Simulation summary

Compound  Symmetry  Case  Method  Remark  Result
N₄NbVZr₂  No. 156  -  r2SCAN meta-GGA  -  calculated E_gap 0.00 eV
CoCu₂  No. 164  -  HSE06 hybrid DFT  doubtful  volume per atom 12.4 Å³ per atom
BrCaCl₅MgTl₂  No. 1  at 3 GPa  PET-MAD-S 1.6 (machine-learned potential)  -  volume per atom 25.4 Å³ per atom
CaPb₃S₅Sn  No. 44  -  r2SCAN+rVV10  -  conduction-band effective mass 0.27 mₑ
BaFeO₅Sr₂  No. 71  -  WC  doubtful: the k-mesh, or the interpolation on it, may be too coarse  maximum local spin moment 2.330 μ_B
Al₃BaMg  No. 119  -1% uniaxial strain along [100]  optB88-vdW  -  average DOS within approximately ±0.2 eV of the Fermi level 0.353 states/eV per atom; energy relative to the unstrained structure 0.530 meV atom⁻¹; σ_uniaxial (tensile > 0) -0.703 GPa
Rb4GaBr5  I4  -  TASK  doubtful  direction-averaged hole mass mh (harmonic mean) 2.438 mₑ
Au₂RhSc  No. 123  -  r2SCAN meta-GGA  -  intrinsic resistivity at 300 K 16.0 uOhm cm
Ba4Cd2Sb3P  Cm  -  HSE06 hybrid DFT  -  E_form -1.00 eV atom⁻¹
In₂Rh  No. 123  -  r2SCAN meta-GGA  -  E_form -0.42 eV atom⁻¹
GePbSi₆  No. 8  -  optB86b-vdW  -  volume per atom 22.9 Å³ per atom
Fe₂GaZr  No. 225  -  MS2  -  volume per atom 13.4 Å³ per atom
hcp Cd  -  -  r2SCAN meta-GGA  -  c-axis resistivity scaling figure of merit (ρ0λ) 12.30 10⁻¹⁶ Ω m²
AgBiBr₆Na₂  No. 146  -  DFT (PBEsol)  -  C13 20.34 GPa; C33 32.75 GPa; C44 7.35 GPa; Poisson's ratio (Voigt–Reuss–Hill average) 0.377; longitudinal wave speed cL in a polycrystal 2.667 km/s; polycrystalline transverse sound velocity 1.185 km/s
CuAgAl2O4  P-3m1  2 + 2 superlattice  WC  doubtful: it includes the strain energy of another functional's geometry  E_form -2.10 eV atom⁻¹
MoVTe4  P-6m2  -4.5% uniaxial strain along [1-100]  PBEsol+DMFT  -  maximum PM-phase persistent d-shell moment 0.779 μ_B; maximum short-time (τ = 0) d-shell moment 2.015 μ_B; effective mass enhancement 1.700